According to r2SCAN meta-GGA, VCrP2 [P-6m2] has a largest atomic moment of 0.96 μB, a magnetisation of 0.00 T, a size of the spin polarisation at Fermi level of 0.0 % and a lead of parallel spins over the best other order of -8.3 meV per magnetic atom.
At the r2SCAN meta-GGA level, PaPt4Ge12 [Im-3] shows a largest atomic moment of 0.72 μB, a magnetisation of 0.00 T, a size of the spin polarisation at Fermi level of 0.0 % and a lead of parallel spins over the best other order of -8 meV per magnetic atom.
At the r2SCAN meta-GGA level, CsCoRuAs2 [I-4m2] shows a largest atomic moment of 0.81 μB, a magnetisation of 0.00 T, a size of the spin polarisation at Fermi level of 0.0 % and a lead of parallel spins over the best other order of -17 meV per magnetic atom.
At the r2SCAN meta-GGA level, Lu3Y7In6 [No. 189] shows a largest atomic moment of 0.10 μB, a magnetisation of 0.02 T, a size of the spin polarisation at Fermi level of 12 % and a lead of parallel spins over the best other order of 8 meV per magnetic atom.
According to r2SCAN meta-GGA, Ni3Zn [No. 221] has a largest atomic moment of 0.54 μB, a magnetisation of 0.39 T, a size of the spin polarisation at Fermi level of 57 % and a lead of parallel spins over the best other order of 49 meV per magnetic atom.
At the r2SCAN meta-GGA level, CuCoS4 [No. 14] (remark: the magnetic order is undecided) shows a largest atomic moment of 0.77 μB, a magnetisation of 0.05 T, a size of the spin polarisation at Fermi level of 58 % and a lead of parallel spins over the best other order of 3 meV per magnetic atom.
According to r2SCAN meta-GGA, AlIrO4 [No. 65] has a largest atomic moment of 0.67 μB, a magnetisation of 0.00 T, a size of the spin polarisation at Fermi level of 0.0 % and a lead of parallel spins over the best other order of -84 meV per magnetic atom.
At the r2SCAN meta-GGA level, LiBa2Fe2N3 [No. 15] shows a largest atomic moment of 2.48 μB, a magnetisation of 0.00 T and a lead of parallel spins over the best other order of -432 meV per magnetic atom.